Calculations on InGa<sub>2</sub>AlAs<sub>4</sub> in #8 (-0.75% [001] uniaxial strain) with PET-OMat-S (machine-learned potential) yield a strain energy per atom of 0.378 meV atom⁻¹ and a uniaxial stress (tension positive) of -0.653 GPa.

With PBE, we obtain for 4H-ZnS (biaxial ε<sub>∥</sub> = +1.6%, (0001) plane) a strain energy per atom of 4.055 meV atom⁻¹ and a ⟨σ<sub>∥</sub>⟩ (tension positive) of 2.240 GPa.

Calculations on PHF<sub>2</sub> in #19 (biaxial ε<sub>∥</sub> = -2.25%, (001) plane) with vdW-DF-cx yield a strain energy per atom of 1.656 meV atom⁻¹ and a ⟨σ<sub>∥</sub>⟩ (tension positive) of -1.030 GPa.

With PBEsol, we obtain for SrBaZr2O6 in P4/mmm (+0.75% uniaxial strain along [100]) a strain energy per atom of 0.662 meV atom⁻¹ and a uniaxial stress (tension positive) of 2.183 GPa.